Simulation summary

At the HSE06 level, Ba2MgIn2Bi4 in C2/m shows a calculated E_gap of 0.00 eV.